* gaseous HfCp(NMe2)2, name: (cyclopentadienyl)bis(dimethylamido)hafnium: ωB97M-V without VV10//ωB97X-D3(BJ) (remark: not checked against measurements) isotropic static electronic polarizability 25.2 Å^3
* gaseous Hf(OMe)4(CO), name: carbonyltetramethoxohafnium: ωB97M-V without VV10//ωB97X-D3(BJ) (remark: not checked against measurements) isotropic static electronic polarizability 18.6 Å^3
* gaseous HfCpH3, name: (cyclopentadienyl)trihydridohafnium: ωB97M-V without VV10//ωB97X-D3(BJ) (remark: not checked against measurements) isotropic static electronic polarizability 14.3 Å^3
* gaseous AsH(NMe2), name: (dimethylamido)hydridoarsenic: ωB97M-V without VV10//ωB97X-D3(BJ) (remark: not checked against measurements) isotropic static electronic polarizability 10.8 Å^3
* gaseous Rh(allyl)3, name: tris(allyl)rhodium: ωB97M-V without VV10//ωB97X-D3(BJ) (remark: not checked against measurements) isotropic static electronic polarizability 21.5 Å^3
* gaseous MoO(NMe2), name: (dimethylamido)oxomolybdenum: ωB97M-V without VV10//ωB97X-D3(BJ) (remark: not checked against measurements) isotropic static electronic polarizability 13.2 Å^3
* gaseous AlH(OiPr), name: hydrido(isopropoxo)aluminium: ωB97M-V without VV10//ωB97X-D3(BJ) (remark: not checked against measurements) isotropic static electronic polarizability 12.2 Å^3
* gaseous YS, name: yttrium monosulfide: ωB97M-V without VV10//ωB97X-D3(BJ) (remark: not checked against measurements) isotropic static electronic polarizability 23.8 Å^3
* gaseous Al(vinyl), name: vinylaluminium: ωB97M-V without VV10//ωB97X-D3(BJ) (remark: not checked against measurements) isotropic static electronic polarizability 10.1 Å^3
* gaseous Ir(acac)(CO), name: (acetylacetonato)(carbonyl)iridium: ωB97M-V without VV10//ωB97X-D3(BJ) (remark: not checked against measurements) isotropic static electronic polarizability 19.0 Å^3
* gaseous PFBr, name: bromofluorophosphorus: ωB97M-V without VV10//ωB97X-D3(BJ) (remark: not checked against measurements) isotropic static electronic polarizability 7.24 Å^3
* gaseous TiEtCl2, name: dichloro(ethyl)titanium: ωB97M-V without VV10//ωB97X-D3(BJ) (remark: not checked against measurements) isotropic static electronic polarizability 13.2 Å^3